crystal, symmetry, case, method, elastic strain energy [meV/atom], tension-positive uniaxial stress [GPa]
orthorhombic CaCuO₂, #65, +1.5% strain applied along the [001] axis, HSE, 1.608, 2.857